| Formula | Symmetry | Method | Remark | Highest zone-center phonon [cm-1] |
|---|---|---|---|---|
| NiCu4 | I4/mmm, No. 139 | EAM (force field) | without LO-TO splitting | 276 |
| Ca2PtO4 | Cmmm, No. 65 | MACE-MPA-0 (machine-learned potential) | without LO-TO splitting | 521 |
| Ti2CoPd2Si4 | P-3m1, No. 164 | MACE-MPA-0 (machine-learned potential) | without LO-TO splitting | 298 |
| Tl4RuO4 | C2/m, No. 12 | MACE-MPA-0 (machine-learned potential) | doubtful: it relaxed to a cell whose proportions differ from the given one's by over 8%; without LO-TO splitting | 602 |